Calculated properties

Mo(110) (clean) vs. a-Ta2O5 (4.7 OH nm⁻²), initial uptake of MoO2Cl2 after the inhibitor butylphosphonic acid (100 Pa; a layer with a one-molecule gap in each cell wherever it stays), p_precursor = 10 Pa | transition-state theory on rev-vdW-DF2//r²SCAN+rVV10 (no better than guessing on published processes) (remark: this method missed its lab check on sticking probabilities; first steps on ideal surfaces, not a film's selectivity; one patch of a glass that a learned potential made; the slab has a lower form; this approach missed its lab check on selectivity) | lg of the substrate-to-substrate uptake rate ratio, Mo(110) divided by Ta2O5, T = 250 °C: -0.3